Computed values

We ran r²SCAN0 on FrAu₃SeS in Cm, #8 (remark: doubtful: it includes the strain energy of another functional's geometry) and found that its ΔE_mix vs. P3̄m1 FrAu₃Se₂ and P3̄m1 FrAu₃S₂ is 2.343 meV/atom.